DFT results

## Na₂Ga₂OSe₃ [C2, No. 5]
HSE06 results
average nearest-neighbor distance at the 2-coordinate O site: 1.861 angstrom

## BaAu₂SnO₂Se₂ [C2, No. 5]
HSE06 results
average nearest-neighbor distance at the 2-coordinate O site: 2.018 angstrom